{"formula": "rhodium cluster (n = 6) on a bare theta-phase TaN(0001) substrate with an tantalum-terminated surface", "case": "minimum-energy configuration found, non-reacted with the surface", "xc": "DFT (PBEsol)", "remark": "the same calculation in r2SCAN+rVV10 missed its lab check; a larger cell may hold a lower, longer shape", "Eb = [n E_adatom/slab − E_cluster/slab − (n − 1) E_slab]/n [eV]": -0.01, "energy to remove one atom from the cluster as an isolated adatom [eV]": 0.03, "energy per atom relative to the bulk metal [eV]": -0.84, "per-atom atomization energy of the supported cluster, to free atoms and the bare surface [eV]": 7.52, "E_4 + E_2 − EN (adsorbed clusters, N the total number of atoms) [eV]": 0.15, "E_3 + E_3 − EN (adsorbed clusters, N the total number of atoms) [eV]": 0.06}
{"formula": "amorphous indium-zinc oxide (1:1 In:Zn)", "case": "O atom (bonded to 3 In and 1 Zn at 1.90 to 2.38 Å), defect-free, melt-quenched sample 1", "xc": "r2SCAN meta-GGA", "remark": "such values missed their lab check; a learned potential made the glass", "¹⁷O C_Q [MHz]": 2.38, "ηQ": 0.24}
{"formula": "gas-phase reaction Al(CH3)2I → Al(CH3) + CH3I", "xc": "PBE0-D3(BJ)", "remark": "not checked against measurements", "enthalpy of reaction at 298 K [kJ mol⁻¹]": 320.4, "molar reaction entropy at 298 K, 1 bar [J/(mol K)]": 126}
{"formula": "low quartz (O2Si)", "case": "As-F pair (As_Si–F_i), charge -1, spin 1/2, about C1 symmetry, nucleus: F with 1 As at 1.84 Å, part of the defect, 1.84 Å from the atom with the most spin", "xc": "HSE06 hybrid DFT", "remark": "this charge is never the stable one", "spin density integrated over the atom's Voronoi cell [electrons]": 0.085, "s-orbital spin population in the atom's PAW sphere [electrons]": 0.003, "site-projected net spin of p character (PAW sphere) [electrons]": 0.071}
{"formula": "HF-facilitated hydrolytic rupture of the germanium–fluorine bond of [GeF4-F]⁻ under aqueous conditions", "case": "with 3 extra explicit water molecules and 1 M etchant, via an associative route", "xc": "r²SCAN-D4/SMD//B3LYP-D4", "remark": "this method missed its lab check", "activation free energy at 25 °C (largest rise from the reactants or any earlier minimum) [kJ mol⁻¹]": 57.5, "log10 of the per-bond transition state theory rate in s⁻¹ at 25 °C in 1 M etchant": 2.7}
{"formula": "mono-H-terminated Si(100)-(2×1) (one H bonded to each dimer atom)", "case": "etch step (*O)2(*SiH)SiF + HF(g) + H2O(g) → (*O)2SiF2 + *SiH2 + H2O(g) (HF breaking the Si-Si dimer bond, with H2O as the proton's relay; O inserted in two of its back bonds), surface unit cell of 1.18 nm²", "xc": "HSE06-D3(BJ)//r²SCAN+rVV10", "remark": "r2SCAN+rVV10 missed its lab check on barriers", "E(TS) − E(adsorbed state) [eV]": 1.21, "transition state energy with respect to the separated reactants [eV]": 0.48, "activation energy of the reverse reaction, measured from the adsorbed products [eV]": 2.45}
{"formula": "gaseous Ti(C5Me5)(OMe)2⁻", "case": "singlet, anion of: dimethoxo(pentamethylcyclopentadienyl)titanium", "xc": "ωB97X-D3(BJ)", "remark": "a ground state's spin is unsure; more diffuse functions might bind the anion more; the ion is at best metastable", "q_Hirshfeld(Ti) [e]": 0.22, "Hirshfeld charge on the pentamethylcyclopentadienyl ligand [e]": -0.50, "Hirshfeld partial charge of each methoxide ligand [e]": -0.36}
{"formula": "initially bare NiAl(110), after adsorbing 1.1 O per nm²", "case": "reaction H2O(g) → O(surface) + H2(g), 0.92 nm² cell", "xc": "rev-vdW-DF2//r²SCAN+rVV10", "remark": "r2SCAN+rVV10 missed its lab check", "mean reaction energy between zero coverage and this coverage [eV]": -0.76}